compound, space group, method, volume [Å³ per atom]
AuPt, "P4/mmm, tetragonal", PBEsol, 15.9